DFT results

a shorted capacitor of polar (Pca21) Hf0.5Zr0.5O2 (111) between Ru(0001) electrodes, 6 cation planes thick, ordered alloy, hcp Ru strained to fit the film, abrupt single-domain model, polarization counted from cubic fluorite, with Zr in place of all the outermost cations at its top interface
functional: TASK on r2SCAN+rVV10 geometries
remark: not checked against measurements; such voltages were far off in lab checks, mostly with the wrong sign
built-in potential at zero displacement field (top minus bottom electron barrier): 0.03 V

MFM capacitor at V = 0 (film: Pca21 ZrO2 (111), both electrodes: Ru (0001)), 6 cation planes thick, hcp Ru strained to fit the film, abrupt single-domain model, polarization counted from cubic fluorite, with 1/2 O added and 1/2 H added for each outermost cation at its top interface
functional: TASK on r2SCAN+rVV10 geometries
remark: not checked against measurements; such voltages were far off in lab checks, mostly with the wrong sign
built-in potential at zero displacement field (top minus bottom electron barrier): 0.36 V